First-principles data

low-cristobalite SiO₂(101) (single-silanol coverage: 4.9 nm⁻²), gain peak (mostly the O-H stretch of weakly hydrogen-bonded OH bonded to Si and Sn) in the infrared difference spectrum (after less before, reacting groups only, field normal to the surface, 20 cm-1 line width) of the step Sn-O-H* + HfCl4 → Sn-O-HfCl3* + HCl (earlier: SnCl4 binds at O-H and loses Cl as HCl, then H2O replaces the grafted group's Cl with OH, releasing HCl (three times)), cell covering 1.6 square nanometres; r2SCAN+rVV10 (remark: not checked against measurements; the product may have lower forms); gain in integrated IR intensity per cell, taken as that of one line of matching height: 2.5 km/mol
pristine Mo(110) slab, gain peak (mostly the antisymmetric deformation of CH3 bonded to N) in the infrared difference spectrum (after less before, reacting groups only, field normal to the surface, 20 cm-1 line width) of the step SiMe3(NMe2) → SiMe3* + NMe2*, cell covering 1.1 square nanometres; r2SCAN+rVV10 (remark: not checked against measurements; the product may have lower forms); gain in integrated IR intensity per cell, taken as that of one line of matching height: 6.2 km/mol